First-principles data

According to SOGGA11, CSe2 in P63/mmc (remark: doubtful: it includes the strain energy of another functional's geometry) has a relative total energy (Cmce phase taken as zero) of 822.8 meV/atom. At the PBEsol+SOC level, hexagonal iron silicide FeSi2 in #191 (remark: doubtful: it includes the strain energy of another functional's geometry) shows a relative total energy (Cmce phase taken as zero) of 745.4 meV/atom.